First-principles data

crystal & method & remark & work of separation (WoS) [J m⁻²] \\
\hline
film of cubic TiN(100) on chalcopyrite AgGaTe2(110) & r2SCAN+rVV10 & this method failed a lab check: work of separation & 0.739 \\
film of tetragonal MoO2(001) on antiperovskite Na3OCl(100) & r2SCAN+rVV10 & this method failed a lab check: work of separation & 1.69 \\